Simulation summary

## hexagonal B$_6$Hf$_2$Ti (space group P6/mmm, #191)
DFT (r2SCAN) results
computed VBM–CBM gap: 0.0 eV